crystal  symmetry  case  theory  remark  result
B20 RhGe  P213  (201) surface  DFT (r2SCAN)  -  work function Φ 4.8 eV
CrMg15Si8O32  C2/m  -  r2SCAN0  -  mass density 3.70 g/cm^3; energy relative to competing phases 62 meV per atom
Y4Ga2O9  P21/c  -  PBEsol, at the ground state's structure  -  estimated depth of the Ce³⁺ 5d level below the conduction band edge -0.09 eV
(0001) CrSi2-type Sn2Hf surface  -  -  DFT (r2SCAN)  on (0001), with the saddle 0.49 eV below the gas  r²SCAN barrier height Eb for dissociative chemisorption of gaseous H2O 0.00 eV
RhTbH3  Cmcm  -  DFT (r2SCAN)  -  mass density 8.72 g/cm^3; energy relative to competing phases -66 meV per atom; N(EF) 0.10 per eV per atom
YNi3Si2  C2/m  (100) surface  DFT (r2SCAN)  -  E_surf 1.8 J m-2
Ti8O13  R-3  -  HSE06 with spin-orbit coupling  -  ΔEg (smallest vertical gap minus band gap, HSE06 with SOC) 0.10 eV; HSE06 band gap reduction due to spin-orbit coupling 0.00 eV
Zr4CoNi  I422  -  DFT (r2SCAN)  -  modulus of elasticity in shear 24 GPa; Young's modulus E 68 GPa
(10-14) ilmenite TiCdO3 surface  R-3  -  DFT (r2SCAN)  -  E_surf 0.9 J m-2
Ag2ZnSiO4  Pc  -  r2SCAN+rVV10  -  mass density 6.06 g/cm^3; energy relative to competing phases 10 meV per atom; cohesive energy (E_coh) 4.66 eV per atom
Gd2C  R-3m  -  r2SCAN+rVV10  -  mean atomic volume 23 Å³ per atom
ordered In0.25Ga0.75Se  P3m1  -  hybrid DFT (HSE06)  -  computed lowest direct bandgap 1.56 eV